GGA-PBEsol predicts that MnPd5 (P-62m, #189) has a resistivity ρa at T = 300 K of 13 micro-ohm cm and a c-axis resistivity at 300 K of 17 micro-ohm cm.

GGA-PBEsol predicts that GdZrSb (I4/mmm, #139) has a resistivity ρa at T = 300 K of 37 micro-ohm cm and a c-axis resistivity at 300 K of 81 micro-ohm cm.